Crystal & Space group & Method & Result \\
\hline
Sm3MnGaS7 & P63 & r2SCAN & C11 112 GPa; C12 35.3 GPa; C13 47.3 GPa; C33 84.5 GPa; C44 41.0 GPa \\
Tl3Mn2I8 & C2/m & r²SCAN+U+rVV10 & EFG V$_{zz}$ (Mn) 1.77 ×10²¹ V/m²; electric field gradient asymmetry η at the manganese nucleus 0.39; Mn quadrupolar coupling constant C$_{Q}$ (absolute value) 14.1 MHz; maximum manganese nuclear quadrupole resonance (NQR) frequency 4.11 MHz \\
RbKCdPb & Ama2 & HSE06 & computed minimum direct band gap 0.60 eV; computed energy gap including spin-orbit interaction 0.38 eV; computed direct band gap with SOC 0.67 eV \\
YPtCuSn2 & I-4m2 & r2SCAN & real part of the dielectric constant at a wavelength of 633 nm -0.77; imaginary permittivity ε″ at 633 nm 15 \\